We ran DFT-r2SCAN on BeCo2Si [P4/mmm] and found that its enthalpy of formation is -0.42 eV atom⁻¹.

When trigonal SnPb2STe2 [P-3m1] is calculated with mBEEF (remark: doubtful: it includes the strain energy of another functional's geometry), the enthalpy of formation is -0.38 eV atom⁻¹.

When cubic niobium(II) sulfide [Fm-3m] is calculated with DFT-PBEsol, the enthalpy of formation is -0.63 eV atom⁻¹.

We ran WC on hexagonal CrFe3 [P-6m2] and found that its enthalpy of formation is 0.06 eV atom⁻¹.

When rhombohedral In3Ga2P2Sb3 [R3m] is calculated with PET-OMat-S (machine-learned potential), the enthalpy of formation is -0.10 eV atom⁻¹.

We ran DFT (LDA) on tetragonal Ta5W4Al [P4/mmm] and found that its enthalpy of formation is -0.13 eV atom⁻¹.

When low-temperature monoclinic barium bismuth oxide [P21/c] is calculated with DFT-PBEsol, the enthalpy of formation is -1.94 eV atom⁻¹.

When YMnFeSi2 [F222] (F222 order) is calculated with PET-OMat-S (machine-learned potential), the enthalpy of formation is -0.66 eV atom⁻¹.

We ran DFT-PBEsol on La3Ni2S6 [I4/mmm] and found that its enthalpy of formation is -1.54 eV atom⁻¹.

When LaPdSn4 [Cmcm] is calculated with BLYP (remark: doubtful: it includes the strain energy of another functional's geometry), the enthalpy of formation is -0.29 eV atom⁻¹.

We ran DFT-r2SCAN on BaDyO6I [P312] (remark: doubtful: the cell isn't fully relaxed) and found that its enthalpy of formation is -2.11 eV atom⁻¹.

When hexagonal Zr6RuCd2 [P-62m] is calculated with DFT (LDA), the enthalpy of formation is -0.19 eV atom⁻¹.

We ran SCAN+rVV10 on tetragonal Tl2PbF2I4 [I4/mmm] (remark: doubtful: it includes the strain energy of another functional's geometry) and found that its enthalpy of formation is -1.05 eV atom⁻¹.

When monoclinic TaNb4MoC3 [Cm] is calculated with revTPSS (remark: doubtful: it includes the strain energy of another functional's geometry), the enthalpy of formation is -0.56 eV atom⁻¹.

When ScWO4 [Cmmm] is calculated with DFT (LDA) (remark: doubtful: it includes the strain energy of another functional's geometry), the enthalpy of formation is -3.01 eV atom⁻¹.

We ran DFT-r2SCAN on tetragonal CrVAl [I4mm] and found that its enthalpy of formation is -0.13 eV atom⁻¹.

When hexagonal BaPtS3 [P63/mmc] is calculated with DFT-PBEsol, the enthalpy of formation is -1.05 eV atom⁻¹.

We ran DFT (LDA) on Ti3WRu3Co [P4mm] (remark: doubtful) and found that its enthalpy of formation is -0.46 eV atom⁻¹.

We ran DFT-HSE06 on Y5As [R-3m] and found that its enthalpy of formation is -0.49 eV atom⁻¹.

When rhombohedral trinickel carbide [R-3c] is calculated with RPA@r2SCAN, the enthalpy of formation is 0.13 eV atom⁻¹. Experiment gives Ni3C (hexagonal, R-3c) a formation enthalpy of 36 kJ/mol, or 0.0933 eV/atom (298 K).

When triclinic C10H8ClN3 [P-1] is calculated with DFT (LDA), the enthalpy of formation is -0.10 eV atom⁻¹.

We ran DFT-r2SCAN on trigonal Ta2MoS2Se4 [P3m1] (remark: doubtful: it includes the strain energy of another functional's geometry) and found that its enthalpy of formation is -0.89 eV atom⁻¹.

When triclinic C6H23N3NiO7Te [P-1] is calculated with r2SCAN+rVV10, the enthalpy of formation is -0.54 eV atom⁻¹.

When rhombohedral Hg4PbSe2Te3 [R3m] is calculated with DFT-PBEsol, the enthalpy of formation is -0.16 eV atom⁻¹.